DFT results

We ran PBE0-D3(BJ) on the gas-phase reaction Cu(EtCp)2 → Cu(EtCp) + EtCp and found that its shortest Cu-C distance to the leaving group in the reactant geometry is 2.029 Å, its longest Cu-C contact to the leaving ligand before dissociation, in the reactant is 3.051 Å, its cumulative Wiberg-Mayer bond order of the leaving ligand to the remaining fragment is 0.77, its Bader fragment charge of the leaving ligand before dissociation is -0.28 e and its non-ZPE-corrected dissociation energy to fragments in their unrelaxed geometries is 256 kJ mol⁻¹.

We ran PBE0-D3(BJ) on the gas-phase reaction Cu(allyl)2 → Cu(allyl) + allyl and found that its shortest Cu-C distance to the leaving group in the reactant geometry is 2.025 Å, its longest Cu-C contact to the leaving ligand before dissociation, in the reactant is 2.361 Å, its cumulative Wiberg-Mayer bond order of the leaving ligand to the remaining fragment is 0.70, its Bader fragment charge of the leaving ligand before dissociation is -0.30 e and its non-ZPE-corrected dissociation energy to fragments in their unrelaxed geometries is 232 kJ mol⁻¹.

We ran PBE0-D3(BJ) on the gas-phase reaction Cu(MeCp) → Cu + MeCp and found that its shortest Cu-C distance to the leaving group in the reactant geometry is 2.152 Å, its longest Cu-C contact to the leaving ligand before dissociation, in the reactant is 2.171 Å, its cumulative Wiberg-Mayer bond order of the leaving ligand to the remaining fragment is 0.65, its Bader fragment charge of the leaving ligand before dissociation is -0.54 e and its non-ZPE-corrected dissociation energy to fragments in their unrelaxed geometries is 222 kJ mol⁻¹.